| Compound | Space group | Case | Functional | Remark | Result |
|---|---|---|---|---|---|
| clean silicon (001) surface with a 2×1 reconstruction | - | reaction AsH2C(CH3)3(g) → AsHC(CH3)3* + H* (dissociative adsorption; AsHC(CH3)3 goes to the Si atom and H to the Ge atom) at neighbouring atoms of two dimers in one row (bare Si and bare Ge), 2.36 nm² surface cell | rev-vdW-DF2//r²SCAN+rVV10 | r2SCAN+rVV10 missed its lab check on barriers; a state with two lone dangling bonds may have a lower, spin-polarized form | forward reaction barrier from the adsorbed state 0.44 eV; transition-state energy relative to the separated reactants -0.83 eV; reverse barrier 0.71 eV |
| amorphous InGaZnO₄ with a low mass density of 5.24 g cm⁻³ | - | In atom (with a share of the trapped electrons; neighbours O at 2.09, 2.10, 2.30 and 2.31 Å; nearest metal In at 2.74 Å; 2.71 Å from the defect) at interstitial H (charge -1; as a hydroxyl; nearest metals Zn at 2.5 Å, In at 2.7 Å, In at 2.7 Å, Zn at 3.1 Å and In at 3.3 Å) | r²SCAN | not checked against measurements; a learned potential made the glass; it may ionize in a larger cell; metals trap two of the electrons, and in HSE06 such forms are almost never as stable as charge +1; includes a lasting rearrangement of the glass; without the cell's charged background, about 0.2 eV higher per unit of positive charge; with the core hole its sign may differ | In 1s binding energy shift without final-state effects, relative to the In average in the defect-free film -0.33 eV; In 1s binding energy shift in the initial-state approximation, relative to the same atom without the defect -0.12 eV |
| 4H-SiC | P63mc | interstitial Ag, in its lowest form at each charge | r²SCAN | not checked against measurements | lowest principal elastic dipole moment at charge +1 and E_F = E_v (positive sign: defect expands the lattice) 22.4 eV; middle eigenvalue of the elastic dipole tensor, charge state +1, E_F at the valence band maximum (positive for lattice expansion) 29.4 eV; maximum eigenvalue of the elastic dipole tensor P_ij for q = +1 and E_F = E_VBM (positive = expansive) 29.4 eV |
| amorphous indium gallium zinc oxide with an atomic ratio of In:Ga:Zn = 2:1:2 | - | Zn atom (bonded to 4 O; 3.81 Å from the defect) at an O vacancy holding one H (charge +1; as H on metal; the missing O was bonded to 1 In, 1 Ga and 1 Zn; nearest metals Ga at 1.8 Å, Zn at 1.9 Å, In at 2.2 Å, In at 3.5 Å and Ga at 3.5 Å) | LAK on r²SCAN geometries | such values missed their lab check; a learned potential made the glass; the sign means little, as η is near 1 | C_Q(⁶⁷Zn) 13.2 MHz |